DFT results

We ran PBE force theorem on rhombohedral Lu2Co17 (space group #166) (transition: Curie) and found that its Curie–Weiss temperature from the magnetic force theorem is 1498 K, its energy width of the spin-wave dispersion within the force-theorem approach is 686 meV and its spin-wave stiffness D from the magnetic force theorem is 740 meV Å².
We ran HSE06 on orthorhombic copper divanadate (space group #43) and found that its computed smallest direct gap is 3.51 eV.
We ran HSE06+D3 on Pb2HfSe4 (space group Pbam) and found that its computed smallest direct gap is 1.46 eV, its density is 8.12 g/cc and its formation energy with respect to competing phases is 49 meV per atom.
We ran r²SCAN on hexagonal Pt2HfAl (space group #194) and found that its density is 14.06 g/cc, its cohesive energy (E_coh) is 6.26 eV per atom and its N(EF) is 0.17 per eV per atom.
We ran r²SCAN on monoclinic Cs5Fe4S9 (space group #12) and found that its density is 3.48 g/cc, its formation energy with respect to competing phases is 66 meV per atom and its cohesive energy (E_coh) is 3.74 eV per atom.
When orthorhombic LaYGe3 (space group #20) (compare: mixture) is calculated with RPBE against the same mixture, the RPBE formation energy with respect to the mixture of competing phases is 35 meV per atom.
We ran HSE06 on orthorhombic aluminum oxide bromide (space group #59) and found that its computed smallest direct gap is 5.69 eV.
When tetragonal Au2ReBr6 (space group #87) is calculated with r2SCAN+rVV10, the V/N is 30.2 Å³ per atom.
We ran r2SCAN+U on monoclinic FeCrVO7 (space group #9) and found that its V/N is 18.0 Å³ per atom.
When Cu2NiO3 (space group C2/m) is calculated with r²SCAN, the ΔHf is -0.81 eV per atom.
When monoclinic RbAgHfF6 (space group #9) is calculated with r²SCAN, the ΔHf is -3.24 eV per atom.
When tetragonal CsH4IF4 (space group #119) is calculated with GGA-PBE, the ΔHf is -1.57 eV per atom.
When orthorhombic ordered Na0.8Li0.2F (space group #44) is calculated with HSE06, the computed energy gap is 8.88 eV.
We ran HSE06 on Rb2SbBrCl4 (space group Cm) and found that its computed energy gap is 4.06 eV.
We ran r2SCAN+rVV10 on orthorhombic BiSn2S2Br3 (space group #63) and found that its density is 5.62 g/cc, its formation energy with respect to competing phases is 44 meV per atom and its cohesive energy (E_coh) is 3.15 eV per atom.
We ran r²SCAN on orthorhombic Cu2MgGeSe4 (space group #31) and found that its ΔHf is -0.58 eV per atom.